Computed values

With r2SCAN, we obtain for Ti4Pt4Sn3Si [P-43m] a volumetric mass density of 9.860 g/cm3, a ⟨d<sub>NN</sub>⟩ of 2.610 Å, a unit-cell edge length a of 6.112 Å, an average distance d<sub>avg</sub> from Sn to the 4 nearest atoms of 2.687 Å and an average distance d<sub>avg</sub> from Si to the 4 nearest atoms of 2.533 Å.
With PBEsol, we obtain for NbCsNa<sub>2</sub>O<sub>4</sub> [I-42m, #121] ((001) biaxial strain, ε<sub>∥</sub> = -3%, ε<sub>⊥</sub> = 0) a lowest optical-branch frequency at the BZ center (negative for an imaginary mode) of 92.67 1/cm, an average electronic part of the relative permittivity of 3.108, a directionally averaged long-wavelength refractive index of 1.763 and an optical anisotropy Δn (n<sub>e</sub> − n<sub>o</sub>) of 0.013.
With PBEsol, we obtain for Pb<sub>2</sub>Li<sub>2</sub>Se<sub>3</sub> [C2/m, #12] a computed E<sub>gap</sub> of 0.3 eV.
With HSE06, we obtain for ZnRhMg [Pm, #6] a computed E<sub>gap</sub> of 0.0 eV.